When Ni is calculated with ADP (force field), the bulk modulus is 181 GPa. As measured, it has a bulk modulus of 176 GPa (polycrystal, annealed, commercial purity).
We ran PBE+D3(BJ) on ordered AlP0.8As0.2 in Imm2 ([100] axis strained by -3%, remaining dimensions unchanged) and found that its hole eff. mass (directional harmonic avg.) is 0.420 m₀.